| Crystal | Symmetry | Functional | E_f [eV/atom] |
|---|---|---|---|
| AgMoO₃ | R3̄c | r²SCAN | -1.51 |